Computed values

- NH2/hydroxylated bixbyite In2O3(111), bridging OH density 3.4 nm⁻², molecularly adsorbed at 0.56 per nm²: RPBE-D3//r2SCAN+rVV10 (remark: not checked against measurements; a self-trapped state could be lower; the gap nearly closes, so it's sensitive to the cell and method; a bond of the surface opens) adsorption energy (negative if bound) -1.04 eV
- oxygen vacancy near the a-Al2O3/a-InGaZn4O7 interface, a-Al2O3 side, 0.1 Å from interface 1, local coordination 2 Al + 2 Zn: hybrid DFT (HSE06) (remark: one site in one model; one charge is only metastable; a nearby site is lower; a lower state of another sort isn't counted; not converged with the cell's size; a lower structure may be missing; this method missed its lab check; includes rebonding) mass-weighted displacement ΔQ between the charge states (+2/0) 13.8 amu^½ Å
- tetragonal ZrO2:Ti (P42/nmc, Ti at 37.5% of cations), fully relaxed Zr20Ti12O64 supercell, one special quasi-random structure: r2SCAN+rVV10 (remark: not checked against measurements; the tetragonal cell is distorted, and is tetragonal only on average) shortest edge of the pseudocubic cell 4.962 Å, middle edge of the pseudocubic cell 5.002 Å, longest edge of the pseudocubic cell 5.260 Å
- polar orthorhombic (Pca21) Hf0.5Zr0.5O2 with Lu on 18.8% of the cation sites and compensating vacancies on 4.69% of the O sites, stress-free, one quasi-random Hf13Zr13Lu6O61 cell: DFT-LDA (remark: the polar phase is strongly distorted) mean static permittivity (at fixed strain) 25.4, static permittivity along the long axis a (at fixed strain) 21.2, static permittivity along b (at fixed strain) 24.9, static permittivity along the polar axis c (at fixed strain) 30.2
- 4H-SiC (P63mc), F on C's site next to a vacancy of Si, on the hexagonal site of C and the quasi-cubic site of Si, net spin 1 μB at charge 0 and 0 μB at charge -1: HISS (remark: such values missed their lab check) relaxation energy (charge 0, from the geometry of charge -1) 0.45 eV, Huang Rhys factor (charge 0, from the geometry of charge -1) 6.1, effective phonon energy (charge 0, along the 0/-1 configuration coordinate) 68 meV, relaxation energy (charge -1, from the geometry of charge 0) 0.47 eV, Huang Rhys factor (charge -1, from the geometry of charge 0) 6.1, effective phonon energy (charge -1, along the 0/-1 configuration coordinate) 72 meV
- OSG (SiCOH) with one methyl group per three Si atoms (modeled as Si30C10O55H30), reaction Si-O + H2O → Si-OH + H-O of one molecule with one Si-O bond, transition state for one 1.62 Å Si–O bond chosen for a low TS energy, attacked Si bonded to 4 O, leaving O bonded to 2 Si with a bond angle of 122°: r2SCAN+rVV10 (remark: the glass is a bond-switching model) imaginary wavenumber with the rest of the glass held still 923 cm-1, distance from the attacked Si to the leaving O 1.86 Å, distance from the attacked Si to the molecule's O 1.79 Å, distance from the molecule's O to the transferred H 1.17 Å, distance from the leaving O to the transferred H 1.25 Å
- silver at the Σ13 (431)[-111] symmetric tilt boundary of face-centered cubic Cu, one impurity atom per 0.98 nm²: DFT (PBEsol) (remark: only its sign in r2SCAN was checked against measurements) Rice-Wang change in the work of separation per solute atom (negative if embrittling) (solute at its most stable site on either fracture surface) -0.17 eV
- Ru(0001) slab with an ordered (2×2) overlayer of O adatoms in threefold hcp positions (¼ monolayer), C atom (in C4F5; bonded to 2 F and C, and to Ru of the surface) of reacted hexafluorobutadiene (split into F (on Ru) and C4F5 (on O and Ru)), areal coverage of 0.99 per square nanometer: r2SCAN ΔSCF on r2SCAN+rVV10 geometries (remark: not checked against measurements; other products may be lower) core-level C 1s binding-energy shift (relative to C bonded to 2 F and C in gaseous C4F6, after adding the adsorbate-free surface's work function) -3.78 eV, initial-state part of the C 1s shift (relative to C bonded to 2 F and C in gaseous C4F6, after adding the adsorbate-free surface's work function) -0.80 eV, final-state (screening) part of the C 1s shift (relative to C bonded to 2 F and C in gaseous C4F6, after adding the adsorbate-free surface's work function) -2.98 eV
- amorphous HfO2 with 6.7 OH per nm², methylsilane adsorbed, 1.19 nm² cell, gas at 10 Pa: transition-state theory on ωB97M-V//r2SCAN+rVV10 (remark: not checked against measurements; one patch of a glass that a learned potential made) log10 of the equilibrium fractional coverage by the intact molecule, ignoring reactions (250 °C) -5.8
- the reactant complex of the gas-phase protolysis TiCl4 + (CH3)2NNH2 → Ti(CH3N(CH3)NH)Cl3 + HCl, singlet: ωB97X-D3(BJ) H-Cl distance (bond that the reaction forms) 2.57 Å, H-Cl Mayer bond order (bond that the reaction forms) 0.04
- F segregant at the N-terminated Ir(111)/TiN(111) coincidence interface, interfacial solute density of one atom per 1.02 nm², 16:13 surface cells in coincidence at 13.9°, TiN side strained by 0.8% and 0.8%: DFT (r2SCAN) (remark: this method missed its lab check; an idealized interface, with no sites tried inside the TiN) Rice-Wang change in the work of separation per solute atom (negative if embrittling) (solute on the Ir fracture surface) -1.03 eV, change in the work of separation per area (solute on the Ir fracture surface) -0.16 J/m²
- the gas-phase dissociation W(NMe2) → W + NMe2: CCSD(T)//ωB97X-D3(BJ) (remark: not checked against measurements; includes a large, rough spin-orbit shift; a ground state's spin is unsure) bond dissociation energy at 0 K 3.57 eV